Calculated properties

Crystal; Space group; Case; Functional; Theoretical energy gap [eV]
2H-CuAlO2; P63/mmc; +1.5% biaxial strain in the (10-10) plane; r2SCAN; 2.06